Computed values

PBE0-D3(BJ)/SMD//B3LYP-D4 with no outer waters gives the aqueous conversion of [TiCl(OH)4]⁻ (trigonal bipyramidal, singlet) to [TiOCl(OH)2]⁻ (tetrahedral, singlet) (balanced with H2O(l)) (remark: not checked against measurements) a standard Gibbs energy change at 25 °C of -4.9 kJ/mol.

ωB97M-V/SMD//B3LYP-D4 with 12 explicit outer waters and a learned potential's vibrations predicts that the aqueous conversion of [Pb(HO2)(OH)(H2O)2] (seesaw, singlet, ligand bound by 1 O, protonated at O) to [Pb(HO2)(OH)(H2O)] (trigonal pyramidal, singlet, ligand bound by 1 O, protonated at O) (balanced by liquid water; ligand, in any protonation state: peroxide) (remark: not checked against measurements; unsure by about 10 kJ/mol) has a standard Gibbs energy change at 25 °C of 10.0 kJ/mol.

PBE0-D3(BJ)/SMD//B3LYP-D4 with no outer waters predicts that the aqueous conversion of [CuBr(H2O)3] (distorted tetrahedral, singlet) to [CuBr(H2O)2] (T-shaped, singlet) (balanced with H2O(l)) (remark: not checked against measurements) has a standard Gibbs energy change at 25 °C of -12.5 kJ/mol.

r²SCAN-D4/SMD//B3LYP-D4 with no outer waters predicts that the aqueous conversion of [Cu(CH5N)(H2O)3]⁺ (roughly seesaw, singlet, ligand bound by 1 amine N) to [Cu(CH5N)(H2O)2]⁺ (T-shaped, singlet, ligand bound by 1 amine N) (balanced by liquid water; ligand, in any protonation state: methylamine) (remark: not checked against measurements) has a standard Gibbs energy change at 25 °C of -6.9 kJ/mol.